Simulation summary

Si32P4O74 model of phosphosilicate glass with one phosphorus atom per eight silicon atoms, reaction P=O + NH3 → P(NH2)-OH of one molecule with one P=O bond, at one 1.46 Å bond picked as typical, with the attacked P bonded to O at 1.46, O at 1.55, O at 1.57 and O at 1.58 Å, and the double bond's O to 1 P by r²SCAN+rVV10 (remark: the glass is a bond-switching model) → zero-point energy correction to the transition-state energy relative to the free gas and the empty glass 0.01 eV, ZPVE contribution to the reaction energy ΔEr (w.r.t. the gas-phase reactant and guest-free glass) 0.14 eV
hydrogenated amorphous SiCN with 39 atomic percent hydrogen (simulated as Si36N22C28H54), reaction Si-CH3 + HBr → Si-Br + CH4 of one molecule with one Si-CH3 bond, at one 1.87 Å bond picked for a low transition state, with the attacked Si bonded to 1 N and 3 C, and the leaving C to 3 H and 1 Si at angles of 111°, 111° and 112° to the bond by r²SCAN+rVV10 (remark: the glass is a bond-switching model; the highest of 2 saddles; a higher saddle may lie on the way) → zero-point energy correction to the transition-state energy relative to the free gas and the empty glass 0.00 eV
hydrogenated amorphous silicon carbide (SiC:H) with 42% H (modelled as Si40C44H60), reaction Si-H + H2 → Si-H + H2 of one molecule with one Si-H bond, at one 1.47 Å bond picked for a low transition state, with the attacked Si bonded to 1 H and 3 C, and the leaving H to 1 Si by r²SCAN+rVV10 (remark: the glass is a bond-switching model; other bonds change too) → zero-point energy correction to the transition-state energy relative to the free gas and the empty glass 0.11 eV
α-cristobalite SiO2(101) with 4.9 single silanols per nm², reaction O-SiMe2(NMe2)* + O3 → O-SiMe2(NMeCH2-OOOH)* (oxidant's insertion; following O-H* + SiMe2(NMe2)2 → O-SiMe2(NMe2)* + HNMe2; the grafted Si is bonded to one O of the surface), 1.63 nm² cell by r²SCAN+rVV10 → ZPE correction to the transition state energy, referenced to the separated reactants -0.07 eV, zero-point energy correction to the reaction energy from the separated reactants to the product 0.12 eV
amorphous SiBCN with 8% H (modelled as Si28B24N54C8H10), reaction B-N + H2 → B-H + H-N of one molecule with one B-N bond, at one 1.49 Å bond picked as typical, with the attacked B bonded to 2 N and 1 C, and the leaving N to 1 B and 2 Si at angles of 104° and 129° to the bond by r²SCAN+rVV10 (remark: the glass is a bond-switching model; other bonds change too; this glass's gap and easiest reactions may be those of defects) → zero-point energy correction to the transition-state energy relative to the free gas and the empty glass 0.14 eV
Si2N2O glass, reaction Si-N + H2 → Si-H + H-N of one molecule with one Si-N bond, at one 1.77 Å bond picked for a low transition state, with the attacked Si bonded to 4 N, and the leaving N to 3 Si at angles of 120° and 132° to the bond by r²SCAN+rVV10 (remark: a learned potential made the glass; other bonds change too; the highest of 2 saddles; rough, as the saddle's unstable mode wasn't resolved) → zero-point energy correction to the transition-state energy relative to the free gas and the empty glass 0.26 eV
silicon-rich a-SiN:H ([H] = 13 at.%, cell composition Si52N56H16), reaction Si-N + NH3 → Si-NH2 + H-N of one molecule with one Si-N bond, at one 1.71 Å bond picked as typical, with the attacked Si bonded to 1 H and 3 N, and the leaving N to 3 Si at angles of 115° and 118° to the bond by r²SCAN+rVV10 (remark: the glass is a bond-switching model; the attacked bond doesn't fully break; includes a lasting rearrangement of the glass) → zero-point energy correction to the transition-state energy relative to the free gas and the empty glass 0.04 eV
organosilicate glass (SiCOH) with 25% of the bridging O atoms replaced by CH2 (Si32C16O48H32 supercell), reaction Si-O + HF → Si-F + H-O of one molecule with one Si-O bond, at one 1.62 Å bond picked for a low transition state, with the attacked Si bonded to 3 O and 1 C, and the leaving O to 2 Si at an angle of 127° to the bond by r²SCAN+rVV10 (remark: the glass is a bond-switching model; the attacked bond doesn't fully break) → zero-point energy correction to the transition-state energy relative to the free gas and the empty glass 0.00 eV, ZPVE contribution to the reaction energy ΔEr (w.r.t. the gas-phase reactant and guest-free glass) 0.10 eV
hydroxylated monoclinic ZrO2 (-111) surface with a bridging OH density of 4.5 nm⁻², reaction C4H9S* + H2 → BuSH + H* at a full inhibitor layer of butanethiol (bound by BuSH + OH* → C4H9S* + H2O; 3.0 per nm²), 1.33 nm² cell by r²SCAN+rVV10 (remark: the reference surface relaxed to a lower form; the surface rearranged as it relaxed) → ZPE correction to the transition-state energy, relative to the separated reactants 0.10 eV
Si(111):H with one H per top Si, etch step (*Si)SiCl3 + Cl(g) → *Si• + SiCl4(g) (Cl• breaking the last Si-Si back bond; once the site has reacted with 2 HCl), 1.15 nm² cell by r²SCAN+rVV10 (remark: its electronic state is in doubt; without the halogen atom's spin-orbit coupling) → ZPE correction to the transition-state energy (vs. separated reactants) 0.00 eV
low-k organosilicate glass (SiCOH) with a 2:3 CH3:Si ratio (Si27C18O45H54 supercell), reaction Si-CH3 + HBr → Si-Br + CH4 of one molecule with one Si-CH3 bond, at one 1.83 Å bond picked as typical, with the attacked Si bonded to 3 O and 1 C, and the leaving C to 3 H and 1 Si at angles of 109°, 110° and 113° to the bond by r²SCAN+rVV10 (remark: the glass is a bond-switching model; other bonds change too) → zero-point energy correction to the transition-state energy relative to the free gas and the empty glass 0.07 eV
TiN(111) capped by 1 ML O in the next-layer N positions, with one in three O bearing H, reaction OH* + H2 → H* + H2O, 0.93 nm² cell by r²SCAN+rVV10 → ZPE correction to the transition-state energy, relative to the separated reactants 0.14 eV
Al3O3N glass, reaction Al-O + H2O → Al-OH + H-O of one molecule with one Al-O bond, at one 1.79 Å bond picked as typical, with the attacked Al bonded to 2 O and 2 N, and the leaving O to 3 Al at angles of 89° and 131° to the bond by r²SCAN+rVV10 (remark: a learned potential made the glass; rough, as the saddle's unstable mode wasn't resolved; the attacked bond doesn't fully break) → zero-point energy correction to the transition-state energy relative to the free gas and the empty glass 0.10 eV
bare Cu2O(111), ligand transfer O* + SOCl2 → O-SOCl* + Cl*, which hands Cl to a top Cu atom (originally bonded to 1 O), 1.24 nm² cell by r²SCAN+rVV10 (remark: the saddle covers only a later part of the step; the saddle may be that of another motion) → ZPE correction to the transition-state energy (vs. separated reactants) -0.03 eV
amorphous La2Si2O7, reaction Si-O + H2O → Si-OH + H-O of one molecule with one Si-O bond, at one 1.59 Å bond picked for a low transition state, with the attacked Si bonded to 4 O, and the leaving O to 1 Si and 2 La at angles of 105° and 141° to the bond by r²SCAN+rVV10 (remark: a learned potential made the glass; other bonds change too; rough, as the saddle's unstable mode wasn't resolved; the attacked bond doesn't fully break; a higher saddle may lie on the way) → zero-point energy correction to the transition-state energy relative to the free gas and the empty glass 0.09 eV
non-crystalline SiOCN with 11 atom % H (represented by Si40O40N18C10H14), reaction Si-N + HCl → Si-Cl + H-N of one molecule with one Si-N bond, at one 1.72 Å bond picked as typical, with the attacked Si bonded to 2 O and 2 N, and the leaving N to 3 Si at angles of 122° and 127° to the bond by r²SCAN+rVV10 (remark: the glass is a bond-switching model; the attacked bond doesn't fully break) → zero-point energy correction to the transition-state energy relative to the free gas and the empty glass 0.01 eV, ZPVE contribution to the reaction energy ΔEr (w.r.t. the gas-phase reactant and guest-free glass) 0.16 eV